{"compound": "RhTl₅O₄", "space_group": "C2/m", "method": "r2SCAN+rVV10", "formation energy [eV atom⁻¹]": -0.72}
{"compound": "Pd₃NiTi₂ZrAs₄", "space_group": "Pm", "method": "r²SCAN", "V/N [Å3/atom]": 16.6}
{"compound": "AlIr₄Ca₂Ge₃", "space_group": "P4̄m2", "method": "r²SCAN", "hyperbolic window width [eV]": 0.00, "mean interband ε″ (800–2500 nm)": 37}
{"compound": "AlPd₂Pr", "space_group": "Pnma", "method": "r²SCAN", "compression modulus [GPa]": 101}
{"compound": "Cr₄AlNiS₈", "space_group": "F4̄3m", "method": "r²SCAN", "normalized first moment of the occupied S 3p projected density of states about the VBM [eV]": -3.78}
{"compound": "Zr₁₀GeSb₆", "space_group": "P3̄1m", "method": "r²SCAN", "unscreened plasma energy of the conduction electrons [eV]": 2.32, "minimum Drude plasma frequency over polarization directions [eV]": 1.96, "lowest plasmon frequency [eV]": 17.42, "−ε_1/ε_2 at 633 nm": 0.01, "α_s (opaque sample) [%]": 45, "T_lum (film thickness 10 nm) [%]": 28}
{"compound": "ScRhAl5", "space_group": "P4/mmm", "method": "r²SCAN", "lightness (L*)": 78, "CIELAB a*": -1, "colour coordinate b*": 3, "chroma in the CIE L*a*b* colour space": 3}
{"compound": "Hf3Pt3As4", "space_group": "I-43d", "method": "r²SCAN", "occupation n_4p per As atom": 3.7, "normalized first moment of the occupied As 4p projected density of states about the VBM [eV]": -3.47}
{"compound": "GaV₃", "space_group": "P4/mmm", "method": "r²SCAN", "magnetization M [μB per atom]": 0.00}
{"compound": "K₂Cs₄SbAs", "space_group": "P6̄m2", "method": "r2SCAN+rVV10", "energy above the hull (EAH) [meV atom⁻¹]": 13, "cohesive energy of the solid [eV atom⁻¹]": 1.87, "volumetric mass density [g/cm^3]": 3.63, "formation energy per atom including spin-orbit coupling [eV atom⁻¹]": -0.522}
{"compound": "C₃₂H₃₆N₂O₄S₂", "space_group": "P1̄", "method": "r2SCAN+rVV10", "EFG tensor eigenvalue V_zz for N [×10²¹ V/m²]": -8.06, "(V_xx − V_yy)/V_zz at the N site": 0.05, "N quadrupolar coupling constant C_Q (absolute value) [MHz]": 3.98, "highest NQR transition frequency for N [MHz]": 3.04, "EFG tensor eigenvalue V_zz for S [×10²¹ V/m²]": 15.5, "(V_xx − V_yy)/V_zz at the S site": 0.53}
{"compound": "Rb3Mg2SnCl9", "space_group": "P-3m1", "method": "r2SCAN+rVV10", "normalized first moment of the occupied Cl 3p projected density of states about the VBM [eV]": -2.66}
{"compound": "Ag7Te2Se2", "space_group": "Cm", "method": "r²SCAN", "orbital-resolved DOS at E_F for Ag 4d (eV⁻¹ per Ag atom)": 0.16, "orbital-resolved DOS at E_F for Te 5s (eV⁻¹ per Te atom)": 0.008, "orbital-resolved DOS at E_F for Te 5p (eV⁻¹ per Te atom)": 1.10, "orbital-resolved DOS at E_F for Se 4p (eV⁻¹ per Se atom)": 0.62}
{"compound": "Ni₁₂Sr₂P₇", "space_group": "P6̄", "method": "r²SCAN", "lightness (L*)": 76, "CIELAB a*": 0.00, "colour coordinate b*": 12, "chroma in the CIE L*a*b* colour space": 12}
{"compound": "Rb2ZnU3S8", "space_group": "R3m", "method": "r2SCAN+rVV10", "EFG tensor eigenvalue V_zz for Zn [×10²¹ V/m²]": 12.4, "(V_xx − V_yy)/V_zz at the Zn site": 0.00, "Zn quadrupolar coupling constant C_Q (absolute value) [MHz]": 36.6, "highest NQR transition frequency for Zn [MHz]": 11.0}
{"compound": "Ti₄O₃N", "space_group": "Pm3̄m", "method": "HSE", "computed band-gap energy [eV]": 0.00}
{"compound": "Cu8Sb", "space_group": "I4/mmm", "method": "r²SCAN", "average Bader volume of Cu [Å3]": 11.9, "average Bader volume of Sb [Å3]": 18.6}
{"compound": "K2CoP4O12", "space_group": "Cc", "method": "r2SCAN+U", "effective DOS N_v (T = 300 K) [per cm³]": 3.9e+20, "VB1–VB2 splitting in the spin channel of the VBM [eV]": 0.00, "separation of the valence-band edges of the two spin channels [eV]": 0.57}
{"compound": "In₂CsBr₄", "space_group": "C2", "method": "r2SCAN+rVV10", "energy above the hull (EAH) [meV atom⁻¹]": 72, "cohesive energy of the solid [eV atom⁻¹]": 2.88, "volumetric mass density [g/cm^3]": 4.43}
{"compound": "Ni4Al3Ge", "space_group": "R3", "method": "r²SCAN", "imaginary part of the interband dielectric function at 0.5 eV": 6.4, "imaginary part of the interband dielectric function at 0.75 eV": 14, "imaginary part of the interband dielectric function at 1 eV": 32, "imaginary part of the interband dielectric function at 1.25 eV": 30, "imaginary part of the interband dielectric function at 1.5 eV": 20, "imaginary part of the interband dielectric function at 2 eV": 25}
{"compound": "Cr₂Ti₃NbP₆O₂₄", "space_group": "P1", "method": "r2SCAN+U shifted to the HSE06 gap", "long-wavelength refractive index": 1.90, "ε_∞": 3.63, "RI at 589 nm": 1.73, "birefringence in the long-wavelength limit": 0.285, "589 nm birefringence": 0.137, "lowest photon energy with direct absorption coefficient α_dir ≥ 1 μm⁻¹ [eV]": 1.36}
{"compound": "Pd₄ZrHf₂Sb₄", "space_group": "I4̄2m", "method": "r²SCAN", "modulus of elasticity in shear [GPa]": 46.4, "elastic modulus [GPa]": 123, "Poisson's ratio": 0.32, "volumetric mass density [g/cm^3]": 9.04, "bulk modulus under hydrostatic loading [GPa]": 114, "universal anisotropy index A^U": 0.21}
{"compound": "RbLa2AgTe4", "space_group": "Cmcm", "method": "r2SCAN+rVV10", "⟨q_Bader⟩(Rb) [e]": 0.80, "⟨q_Bader⟩(Ag) [e]": 0.04, "⟨q_Bader⟩(La) [e]": 1.75, "⟨q_Bader⟩(Te) [e]": -1.08}
{"compound": "C₁₂H₁₈N₂O₃S", "space_group": "P1̄", "method": "r2SCAN+rVV10", "nearest-neighbour bond length d(H–N) [angstrom]": 1.02, "nearest-neighbour bond length d(C–H) [angstrom]": 1.08, "nearest-neighbour bond length d(C–O) [angstrom]": 1.25, "nearest-neighbour C–C distance [angstrom]": 1.39, "nearest-neighbour bond length d(O–S) [angstrom]": 1.44}